DFT results

| Compound | Symmetry | Case | Functional | Remark | Ionization potential [eV] |
|---|---|---|---|---|---|
| InAl4As3Sb2(100) surface | C2, no. 5 | 18.8 Å thick | HSEsol | - | 5.4 |
| Cd2OS(010) surface | Cm, no. 8 | 7.7 Å thick | HISS | - | 6.9 |
| ThCr2Si2-type BaRu2As2 | I4/mmm | (101) surface, 3.9 Å film | r²SCAN | - | 4.3 |
| Cd2HgTe3(100) surface | Pmn21, no. 31 | 9.2 Å thick | mBEEF | - | 5.5 |
| BeHgZnTe3 | Imm2 | (010) surface, 8.5 Å film | HSE06 | - | 5.4 |
| La4CoCl5(010) surface | C2/m, no. 12 | 8.7 Å thick | LDA | - | 2.6 |
| Cs3Rb2I5 | - | thin (100)-oriented layer, ≈8-Å-thick layer, film plane {211} in the underlying cubic frame, outermost Cs exchanged for Tl | HSE06 | - | 6.0 |
| BaSr2Fe2O6(101) surface | I4/mmm, no. 139 | 7.6 Å thick | HSE06 | not the ground state; doubtful: this k-mesh is coarse for a metal | 4.6 |
| CdHgTe2 | P21/c | sheet, 3 layers | GAM | - | 5.2 |
| NaLi2AsO4(110) surface | Pmn21, no. 31 | 8.4 Å thick | PBEsol | - | 5.5 |
| YAgS2(001) surface | P-421m, no. 113 | 16.3 Å thick | r²SCAN | - | 5.4 |
| Cs2KRhCl6 | Fm-3m | (110) surface, 7.4 Å film | HSE06 | - | 6.5 |
| Sn2ZrF8 | C2/m, no. 12 | two-dimensional crystal, number of layers: 1 | r²SCAN+rVV10 | - | 6.9 |
| VAlF5(001) surface | Immm, no. 71 | 3.8 Å thick | r²SCAN | - | 7.7 |
| Hf2SnS6 | P-31m | sheet, 2 layers | HSE06+D3 | - | 7.3 |
| Ge3Si(010) surface | Pmc21, no. 26 | H-terminated 20.6 Å slab | rMS-RPBEl | - | 4.2 |